## marcasite-type RuAs2 (Pnnm)
PBEsol+DMFT results
largest screened d-shell local moment in the paramagnetic phase: 0.000 μ_B
highest instantaneous on-site magnetic moment of the d electrons: 1.423 μ_B

## CrRh2Pt (C2/m)
PBEsol+DMFT results
largest screened d-shell local moment in the paramagnetic phase: 2.448 μ_B
highest instantaneous on-site magnetic moment of the d electrons: 3.072 μ_B

## chromium(II) sulfide (No. 194), same cell size and shape as CrSe
PBEsol+DMFT results
largest screened d-shell local moment in the paramagnetic phase: 4.061 μ_B
highest instantaneous on-site magnetic moment of the d electrons: 4.176 μ_B

## NbB4 (No. 12)
PBEsol+DMFT results
largest screened d-shell local moment in the paramagnetic phase: 0.113 μ_B
highest instantaneous on-site magnetic moment of the d electrons: 1.685 μ_B
quasi-particle mass in units of the bare band mass: 1.071

## anti-rutile dititanium nitride
PBEsol+DMFT results
largest screened d-shell local moment in the paramagnetic phase: 0.071 μ_B
highest instantaneous on-site magnetic moment of the d electrons: 1.561 μ_B
quasi-particle mass in units of the bare band mass: 1.183

## TaVPd2 (No. 99)
PBEsol+DMFT results
largest screened d-shell local moment in the paramagnetic phase: 0.600 μ_B
highest instantaneous on-site magnetic moment of the d electrons: 1.982 μ_B
quasi-particle mass in units of the bare band mass: 1.445

## WTiSi (No. 59)
PBEsol+DMFT results
largest screened d-shell local moment in the paramagnetic phase: 0.108 μ_B
highest instantaneous on-site magnetic moment of the d electrons: 1.631 μ_B
quasi-particle mass in units of the bare band mass: 1.107

## Ta2NbAsSb2 (Amm2)
PBEsol+DMFT results
largest screened d-shell local moment in the paramagnetic phase: 0.052 μ_B
highest instantaneous on-site magnetic moment of the d electrons: 1.751 μ_B
quasi-particle mass in units of the bare band mass: 1.042